Compound & Symmetry & Case & Functional & Remark & ΔE$_{f}$ [eV] \\
\hline
ZrTaNb$_{2}$ & P4/mmm & neutral Zr antisite on the Ta site (ZrTa), 32-atom cell, μ$_{i}$ = μ$_{i}$(pure element) & HSE06 & doubtful: it includes the strain energy of another functional's geometry & 0.38 \\